First-principles data

AlBiO3 in C2/m, (001) biaxial strain, ε = +1% / r2SCAN / longest distance from Al to its first shell of neighbours: 1.987 Å / strain normal to the (001) plane: -0.931 %
MgPb2Zn3Te6 in Pmm2 / r2SCAN / hole mass (harmonic mean over directions): 0.597 m_e
Pb2MgCdSn2Se6 in C2, -1% biaxial strain in the (010) plane / PET-OMat-S (machine-learned potential) / energy relative to the unstrained cell: 1.378 meV/atom / mean in-plane stress, positive in tension: -0.832 GPa
AgH4C2N3O2 in P21/c / HSE06+D3(BJ) / mean electron mass: 1.52 m_e
SiSe2 in P21/c, -1% axial strain in the [010] direction / HSE06 / lattice constant a: 7.898 Å / lattice constant b: 7.923 Å / lattice constant c: 15.89 Å / density: 3.807 g/cm³ / mean distance to the nearest neighbour: 2.282 Å / shortest distance from Se to its first shell of neighbours: 2.276 Å; vs observed: unstrained SiSe2 (phase not stated): density = 3.665 g/cm³
LiNbIrAl in P42/mmc / LDA (remark: doubtful: it includes the strain energy of another functional's geometry) / energy relative to the F-43m order: 164.2 meV/atom
MnI3 in P63/mcm, magnetic configuration: parallel / rev-vdW-DF2 / lattice constant a: 6.874 Å / lattice constant c: 6.549 Å / density: 5.399 g/cm³ / mean distance to the nearest neighbour: 2.760 Å
IrSb in Fm-3m / r²SCAN+SOC / energy of formation: 0.2 eV/atom